Calculated properties

* (101)-oriented tetragonal Fe1 K2 O7 P2 surface (P-421m, No. 113), terminated by half a layer of O over K, half a layer of O and PO: r2SCAN+U unoccupied surface-state position below the conduction band edge 0.33 eV, average surface stress (fxx + fyy)/2 (positive in tension) 0.3 N/m
* Sr5Sb3F (I4/mcm), (112) surface, ending in half a plane of Sr2F2 over Sr: r2SCAN+rVV10 unoccupied surface-state position below the conduction band edge 0.27 eV, average surface stress (fxx + fyy)/2 (positive in tension) 0.4 N/m
* (001)-oriented α-Zr(SO4)2 surface, terminated by half a layer of O over O, SO2, O, Zr, S, O, 2 O, 2 O, O, S, Zr, O, SO2, O and 2 O: r²SCAN unoccupied surface-state position below the conduction band edge 0.17 eV, average surface stress (fxx + fyy)/2 (positive in tension) 1.2 N/m
* Ca4Sb2S (I-42d), (110) surface, ending in Ca (out of CaSb) over Ca, Sb (out of CaSb) and S: r2SCAN+rVV10 unoccupied surface-state position below the conduction band edge 0.74 eV, average surface stress (fxx + fyy)/2 (positive in tension) 0.8 N/m
* (001)-oriented tetragonal Ba3 S7 Zr2 surface (I4/mmm, No. 139), terminated by S over Ba: r2SCAN+rVV10 unoccupied surface-state position below the conduction band edge 0.15 eV, average surface stress (fxx + fyy)/2 (positive in tension) 0.5 N/m
* (20-1)-oriented monoclinic In2 O5 Sr2 surface (C2/m, No. 12), terminated by half a layer of O over Sr: r²SCAN unoccupied surface-state position below the conduction band edge 0.19 eV, average surface stress (fxx + fyy)/2 (positive in tension) 1.5 N/m
* (11-20)-oriented trigonal ordered Ga0.5Al0.5N surface (P3m1, No. 156), terminated by GaAlN2 over GaAlN2: r²SCAN unoccupied surface-state position below the conduction band edge 0.39 eV, average surface stress (fxx + fyy)/2 (positive in tension) -0.8 N/m
* (010)-oriented chalcostibite CuSbS2 surface, terminated by CuSbS2 over CuSbS2: r2SCAN+rVV10 unoccupied surface-state position below the conduction band edge 0.11 eV, average surface stress (fxx + fyy)/2 (positive in tension) 0.2 N/m
* (110)-oriented tetragonal ordered GaSb0.5P0.5 surface (I-42d, No. 122), terminated by Ga over SbP: r²SCAN unoccupied surface-state position below the conduction band edge 0.28 eV, average surface stress (fxx + fyy)/2 (positive in tension) 0.4 N/m
* (103)-oriented anti-Ruddlesden–Popper Ca4As2O surface (I4/mmm, No. 139), terminated by half a layer of Ca over As: r²SCAN unoccupied surface-state position below the conduction band edge 0.61 eV, average surface stress (fxx + fyy)/2 (positive in tension) -0.1 N/m
* (010)-oriented triclinic Au1 F5 Pd1 surface (P-1, No. 2), terminated by half a layer of Au over F: r²SCAN unoccupied surface-state position below the conduction band edge 0.21 eV, average surface stress (fxx + fyy)/2 (positive in tension) 0.9 N/m
* (121)-oriented monoclinic F1 O3 P1 Sn1 surface (P21/c, No. 14), terminated by 2 O over O: r2SCAN+rVV10 unoccupied surface-state position below the conduction band edge 0.41 eV, average surface stress (fxx + fyy)/2 (positive in tension) 0.0 N/m